First-principles data

1. CoPt2 (Pnma): r2SCAN meta-GGA average volume of cobalt atoms by Bader partitioning 9.9 Å3, average volume of platinum atoms by Bader partitioning 16.2 Å3
2. CaCuGa6 (P4/mmm, tetragonal): r2SCAN meta-GGA stiffness coefficient c11 96.8 GPa, stiffness coefficient c12 57.4 GPa, stiffness coefficient c13 52.2 GPa, stiffness coefficient c33 131 GPa, stiffness coefficient c44 29.5 GPa, stiffness coefficient c66 23.9 GPa
3. YCuAg (C2/m): r2SCAN meta-GGA minimum Cu–Cu interatomic distance 2.44 Å, shortest Cu–Ag distance 2.63 Å, shortest Y–Cu distance 2.89 Å
4. C6H8Ag5N3O11S2 (C2/m, monoclinic): r²SCAN+rVV10 distance to the convex hull 346 meV/atom, E_coh per atom 4.28 eV/atom, mass per unit volume 3.99 g/cm3
5. CaMgAg4 (P6/mmm): r2SCAN meta-GGA minimum Ag–Ag interatomic distance 2.70 Å, shortest Mg–Ag distance 3.06 Å, shortest Ca–Ag distance 3.31 Å
6. Ba3V2O3S4 (P63, hexagonal): r2SCAN meta-GGA stiffness coefficient c11 71.1 GPa, stiffness coefficient c12 42.7 GPa, stiffness coefficient c13 31.5 GPa, stiffness coefficient c33 90.3 GPa, stiffness coefficient c44 22.9 GPa
7. AuNbS2 (P63/mmc): r2SCAN meta-GGA bulk modulus 115 GPa
8. C2H3N3O4SZn (P-1): r²SCAN+rVV10 shifted to the HSE06 gap direct absorption onset at α = 1 μm⁻¹ 6.59 eV, calculated absorption edge offset above Eg 0.10 eV, direct absorption onset at α = 10 μm⁻¹ 6.83 eV, coefficient of direct absorption for 589 nm light 0.00 per μm, ideal solar conversion efficiency of a 0.5 micron thick PV cell without phonon-assisted absorption 0.0 %
9. Rh2CuAl3 (P4/mmm): r2SCAN meta-GGA free-carrier plasma frequency 4.89 eV, square root of the mean-square Fermi velocity 7.54 ×10⁵ m/s, λ × ρ0 16.7 ×10⁻¹⁶ Ω m², lowest free-carrier plasma energy 4.78 eV, plasma frequency along the direction where it is highest 5.12 eV, ρ × λ (best axis) 13.4 ×10⁻¹⁶ Ω m²
10. KCeO2 (R-3m, rhombohedral): r²SCAN+U net magnetization 0.0 μB/atom
11. MgV5Ru6 (Immm): r2SCAN meta-GGA ρλ product along the least favorable axis 13.3 ×10⁻¹⁶ Ω m², current spin polarization 17 %
12. Zr6PtAl2 (P-62m, hexagonal): r2SCAN meta-GGA wavelength of the reflectance dip 520 nm, reflectivity at the bottom of the spectral dip 52 %
13. PuSn2F8 (C2/m): r²SCAN+rVV10 volume 16 Å3/atom
14. MgRh6GeAs3 (P-6m2): r2SCAN meta-GGA reflectivity (450 nm) 49 %, reflectivity (550 nm) 48 %, reflectivity (633 nm) 50 %, reflectivity (650 nm) 50 %
15. C15H18O5 (P21, monoclinic): r²SCAN+rVV10 average volume of carbon atoms by Bader partitioning 9.0 Å3, average volume of hydrogen atoms by Bader partitioning 6.0 Å3, average volume of oxygen atoms by Bader partitioning 15.6 Å3
16. K2Mg5In3 (I4/mmm): r2SCAN meta-GGA unscreened Drude plasma energy 4.04 eV, minimum principal-axis bare plasma energy ħω_p,min 0.96 eV, lowest plasmon energy 9.79 eV, plasmonic quality factor −ε1/ε2 at 633 nm 0.36, opaque-surface solar absorptance α_sol 33 %, visible light transmittance of a 10 nm film 20 %